First-principles data

| Crystal | Method | Remark | Thermochemical threshold energy at 0 K [eV] |
|---|---|---|---|
| gas-phase dissociative electron attachment e⁻ + ScEt2(NH2) → ScEt2⁻ + NH2 | PBE0-D3(BJ)//ωB97X-D3(BJ) | not checked against measurements | 3.64 |